Calculated properties

pristine Rh(111), N atom (bonded to 2 H and C, and to Rh of the surface) of intact adsorbed MeNH2, coverage 1.01 per nm²
functional: PBEsol ΔSCF on r²SCAN+rVV10 geometries
remark: its lab check passed, but had no case like this
BE(N 1s) relative to the Fermi edge with single-line experimental calibration: 399.86 eV

β-Si$_{3}$N$_{4}$ (0001) facet functionalized with NH$_{2}$ at 6.0/nm² and NH at 6.0/nm², surface N atom (bonded to 2 H and 2 Si; donating 2 H bonds to N; 1.4 Å below the adsorbate-free surface's top heavy atom) beside the adsorbed product of the step N-MoF5* + NH3 → N-MoF4(NH2)* + HF (earlier: MoF6 binds at N-H and loses F as HF), coverage 0.67 per nm²
functional: HSE06 ΔSCF on r²SCAN+rVV10 geometries
remark: its lab check passed, but had no case like this; the product may have lower forms
N 1s XPS peak position on a binding-energy scale zeroed at the adsorbate-free surface's vacuum level and calibrated with one measured line: 403.24 eV
N 1s binding energy shift relative to the substrate peak: 2.81 eV

Ru(0001), with a quarter layer of O in hcp hollows (2×2), N atom (in FN; bonded to F, and to 3 Ru of the surface) of reacted NF3 (split into FN (on Ru) and 2 × F (on Ru)), coverage 0.99 per nm²
functional: r²SCAN ΔSCF on r²SCAN+rVV10 geometries
remark: its lab check passed, but had no case like this; other products may be lower
BE(N 1s) relative to the Fermi edge with single-line experimental calibration: 398.98 eV

a-SiO$_{2}$ (4.1 OH/nm²), N atom (in a molecule with no bond to the surface; bonded to H and 2 C) of intact adsorbed imidazole, coverage 0.69 per nm²
functional: HSE06 ΔSCF on r²SCAN+rVV10 geometries
remark: its lab check passed, but had no case like this; one small patch, and a learned potential made the glass; the surface is metastable, as it has a lower form
N 1s XPS peak position on a binding-energy scale zeroed at the adsorbate-free surface's vacuum level and calibrated with one measured line: 406.51 eV

gaseous triethylamine (NEt3), N atom (bonded to 3 C), isolated molecule
functional: RPBE ΔSCF on r²SCAN+rVV10 geometries
vacuum-referenced N 1s core-level binding energy calibrated against one experimental peak: 404.15 eV
N 1s BE shift from N with 3 bonded H neighbors in NH$_{3}$ vapor: -1.37 eV

bare GaN(10-10) surface
functional: PBEsol ΔSCF on r²SCAN+rVV10 geometries
remark: its lab check passed, but had no case like this
N 1s binding energy (interior line, about 5 Å deep, referenced to the vacuum level, calibrated to one measured line): 402.08 eV

gaseous 1,1-dimethylhydrazine (Me2NNH2), N atom (bonded to N and 2 C), isolated molecule
functional: RPBE ΔSCF on r²SCAN+rVV10 geometries
vacuum-referenced N 1s core-level binding energy calibrated against one experimental peak: 405.53 eV
N 1s BE shift from N with 3 bonded H neighbors in NH$_{3}$ vapor: 0.01 eV

(10-10) surface of AlN with one NH$_{2}$ group bound to each outermost aluminum atom and one hydrogen atom to each outermost nitrogen atom, surface N atom (bonded to 2 H and Al, and to Al of the adsorbate; donating 2 H bonds to N; level with the adsorbate-free surface's top heavy atom) beside the adsorbed product of the step N-AlMeCl* + NH3 → N-AlCl(NH2)* + CH4 (earlier: AlMe2Cl monomer binds at N-H and loses Me as CH4), coverage 1.08 per nm²
functional: HSE06 ΔSCF on r²SCAN+rVV10 geometries
remark: its lab check passed, but had no case like this; the product may have lower forms
N 1s XPS peak position on a binding-energy scale zeroed at the adsorbate-free surface's vacuum level and calibrated with one measured line: 402.88 eV
N 1s binding energy shift relative to the substrate peak: 1.94 eV

pristine Ir(111), N atom (bonded to 3 Ir of the surface) of adsorbed atomic N, coverage 0.98 per nm²
functional: PBEsol ΔSCF on r²SCAN+rVV10 geometries
BE(N 1s) relative to the Fermi edge with single-line experimental calibration: 397.77 eV

bare, unpassivated (101) surface of the anatase polymorph of TiO$_{2}$, N atom (in C2H6N; bonded to 2 C, and to Ti of the surface) of the adsorbed product of the step Hf(NMe2)4 → Hf(NMe2)3* + NMe2*, coverage 0.86 per nm²
functional: PBEsol ΔSCF on r²SCAN+rVV10 geometries
remark: its lab check passed, but had no case like this; the product may have lower forms
N 1s XPS peak position on a binding-energy scale zeroed at the adsorbate-free surface's vacuum level and calibrated with one measured line: 403.04 eV

hydroxylated (-111) surface of monoclinic HfO$_{2}$ with 2.3 terminal and 2.3 bridging OH groups per nm², N atom (bonded to 2 C, and to Hf of the surface) of intact adsorbed imidazole, coverage 0.76 per nm²
functional: r²SCAN ΔSCF on r²SCAN+rVV10 geometries
remark: its lab check passed, but had no case like this
N 1s XPS peak position on a binding-energy scale zeroed at the adsorbate-free surface's vacuum level and calibrated with one measured line: 405.07 eV

clean α-Al$_{2}$O$_{3}$(0001), N atom (in C4H12NSi; bonded to 2 C and Si, and to Al of the surface) of reacted SiH3(NEt2) (split into C4H12NSi (on Al and O) and H (on Al)), coverage 0.73 per nm²
functional: r²SCAN ΔSCF on r²SCAN+rVV10 geometries
remark: its lab check passed, but had no case like this; other products may be lower
N 1s XPS peak position on a binding-energy scale zeroed at the adsorbate-free surface's vacuum level and calibrated with one measured line: 404.45 eV

pristine Mo(110), N atom (in H6NSi3; bonded to 3 Si, and to Mo of the surface) of reacted trisilylamine (split into H7NSi3 (on Mo) and 2 × H (on Mo)), coverage 0.89 per nm²
functional: PBEsol ΔSCF on r²SCAN+rVV10 geometries
remark: its lab check passed, but had no case like this; other products may be lower
BE(N 1s) relative to the Fermi edge with single-line experimental calibration: 397.47 eV

clean Si(100)-p(2×2) with buckled dimers, N atom (bonded to 2 C and Sn, and to Si of the surface) of intact adsorbed Sn(NMe2)4, coverage 0.85 per nm²
functional: HSE06 ΔSCF on r²SCAN+rVV10 geometries
remark: its lab check passed, but had no case like this; at best metastable, as a reacted form is lower
N 1s XPS peak position on a binding-energy scale zeroed at the adsorbate-free surface's vacuum level and calibrated with one measured line: 404.78 eV

amorphous SiO$_{2}$ film with TaN(001) top and bottom electrodes and 4.0 × 10¹⁴ cm⁻² of extra oxygen, mean line of the regular N atoms inside the electrode in a stack
functional: LAK ΔSCF on r²SCAN geometries
remark: one small model of the interface
N 1s XPS peak position in binding energy (E$_{F}$ = 0, calibrated to one measured peak): 397.99 eV

SiO$_{2}$ (nitrided) on SiC (4H polytype, (11-20) plane), N atom (bonded to 3 Si at 1.74 to 1.76 Å; 0.9 Å into the 4H-SiC from the interface) in a stack
functional: HSE06 ΔSCF
remark: atoms' shifts narrowly missed their lab check; one small model of the interface
binding-energy separation between the N 1s core level and the 4H-SiC VBM (calibrated with one measured line): 396.04 eV

pristine Cu(111), N atom (in NO; bonded to O, and to 3 Cu of the surface) of reacted FNO (split into F (on Cu) and NO (on Cu)), coverage 1.14 per nm²
functional: RPBE ΔSCF on r²SCAN+rVV10 geometries
remark: its lab check passed, but had no case like this; other products may be lower
BE(N 1s) relative to the Fermi edge with single-line experimental calibration: 399.33 eV

TiN(111), with a full layer of O in the places of the next N, and H on one O in three
functional: PBEsol ΔSCF on r²SCAN+rVV10 geometries
remark: its lab check passed, but had no case like this; an idealized termination
bulk N 1s core-level BE (interior component, zero at the Fermi level, one-line calibration to experiment): 397.43 eV

bare cubic TaN(100), distorted, N atom (in H4NSi2; bonded to 2 Si, and to Ta of the surface) of reacted trisilylamine (split into SiH2 (on N and Ta), 3 × H (on Ta) and H4NSi2 (on N and Ta)), coverage 0.65 per nm²
functional: PBEsol ΔSCF on r²SCAN+rVV10 geometries
remark: its lab check passed, but had no case like this; the thin slab distorts; the surface is metastable, as it has a lower form; the slab is probably too thin, so it may be 0.4 eV off; other products may be lower
BE(N 1s) relative to the Fermi edge with single-line experimental calibration: 397.23 eV
N 1s binding energy shift relative to the substrate peak: -1.40 eV

bare RuAl(110) surface, N atom (bonded to 2 H, and to 2 Ru of the surface) of intact adsorbed NH2, coverage 1.00 per nm²
functional: RPBE ΔSCF on r²SCAN+rVV10 geometries
remark: its lab check passed, but had no case like this
BE(N 1s) relative to the Fermi edge with single-line experimental calibration: 398.43 eV

amorphous Al$_{2}$O$_{3}$ film with TiN(001) top and bottom electrodes and 5.2 × 10¹⁴ cm⁻² of extra oxygen, N atom (bonded to 6 Ti at 2.10 to 2.15 Å; 3.0 Å from the defect's centre; 2.2 Å into the electrode from the electrode's outer plane) at an N vacancy (4.3 Å into the electrode from the electrode's outer plane) in a stack
functional: PBEsol ΔSCF on r²SCAN geometries
remark: atoms' shifts narrowly missed their lab check; one small model of the interface; the stack has a lower, rebuilt form
N 1s XPS peak position in binding energy (E$_{F}$ = 0, calibrated to one measured peak): 397.35 eV
N 1s core-level shift relative to the mean binding energy inside the defect-free electrode: -0.15 eV
ΔE$_{init}$(N 1s) relative to the mean binding energy inside the electrode of the defect-free cell: -0.13 eV
contribution of final-state effects to the nitrogen 1s XPS shift from the mean peak position inside the electrode of the defect-free system: -0.02 eV

bare (-111) surface of monoclinic ZrO$_{2}$, N atom (in C6H18HfN3; bonded to 2 C and Hf) of the adsorbed product of the step Hf(NMe2)4 → Hf(NMe2)3* + NMe2*, coverage 0.75 per nm²
functional: r²SCAN ΔSCF on r²SCAN+rVV10 geometries
remark: its lab check passed, but had no case like this; the product may have lower forms
N 1s XPS peak position on a binding-energy scale zeroed at the adsorbate-free surface's vacuum level and calibrated with one measured line: 402.76 eV

SiO$_{2}$ on InGaZnO$_{4}$ (both amorphous, model 2), added N atom (bonded to 1 H at 1.01 Å and 2 Si at 1.69 to 1.70 Å; 5.9 Å into the amorphous SiO2 from the interface) at an O vacancy with added NH (charge 0; 6.3 Å into the amorphous SiO2 from the interface) in a stack
functional: PBEsol ΔSCF on HSE06 geometries
remark: atoms' shifts narrowly missed their lab check; one small model of the interface
XPS binding energy of N 1s from the valence-band edge of amorphous InGaZnO$_{4}$, with single-line calibration to experiment: 396.73 eV

amorphous HfO$_{2}$ film with TiN(001) top and bottom electrodes and 5.2 × 10¹⁴ cm⁻² of extra oxygen, N atom (bonded to 5 Ti at 2.06 to 2.10 Å; 3.0 Å from the defect's centre; 4.3 Å into the electrode from the electrode's outer plane) at an N vacancy (4.3 Å into the electrode from the electrode's outer plane) in a stack
functional: PBEsol ΔSCF on r²SCAN geometries
remark: atoms' shifts narrowly missed their lab check; one small model of the interface; the stack has a lower, rebuilt form; includes a wider rearrangement of the stack
N 1s XPS peak position in binding energy (E$_{F}$ = 0, calibrated to one measured peak): 396.88 eV
N 1s core-level shift relative to the mean binding energy inside the defect-free electrode: -0.62 eV
ΔE$_{init}$(N 1s) relative to the mean binding energy inside the electrode of the defect-free cell: -0.52 eV
contribution of final-state effects to the nitrogen 1s XPS shift from the mean peak position inside the electrode of the defect-free system: -0.10 eV